Calculated properties

Formula & Symmetry & Theory & Result \\
\hline
hexagonal Mg2IrSi & #194 & r²SCAN & real part of the dielectric function at 633 nm 3.2; imaginary part of the dielectric constant at a wavelength of 633 nm 13 \\
Ta4Pt2C & Fd-3m & r²SCAN & reflectance dip wavelength 410 nm; reflectivity at the dip wavelength 43 % \\
Ta4V2Ga3C3 & C2/c & r²SCAN & avg. Bader charge (Ta) 1.38 e; avg. Bader charge (V) 1.20 e; avg. Bader charge (Ga) -0.69 e; avg. Bader charge (C) -1.95 e \\
triclinic Mn6O5F7 & #1 & r²SCAN+U & electron effective mass m* 3.80 m_e \\